Calculated properties

compound; space group; method; result
FeMoTe2; P3m1; r2SCAN+rVV10; highest spin moment in any atom-centred sphere 1.41 μ_B
SrCuIrO6; C2; r2SCAN; highest spin moment in any atom-centred sphere 0.55 μ_B
U2Ni2In; P4/mbm; r2SCAN; "highest spin moment in any atom-centred sphere 1.98 μ_B; energy of the lowest competing magnetic order relative to the lowest altermagnetic order -7.1 meV per magnetic atom"
MgFeAlO4; Imma; r2SCAN+U; highest spin moment in any atom-centred sphere 3.81 μ_B